Al4Ni3Pt [No. 146], uniaxial strain ε = +1% along [0001]
functional: AM05
DOS within ~0.2 eV of EF: 0.258 states/eV per atom